{"formula": "CoPd2Ni5", "sg": "Immm", "xc": "r2SCAN meta-GGA", "density of states within about 0.2 eV of the Fermi level [states/eV per atom]": 0.954, "spin polarisation near the Fermi level [%]": -68.95, "largest spin moment on one atom [μB]": 2.055}
{"formula": "V3PdN", "sg": "R-3m", "case": "O substituting for N, 1 in 7", "xc": "r2SCAN meta-GGA", "substitution energy [eV]": -1.05}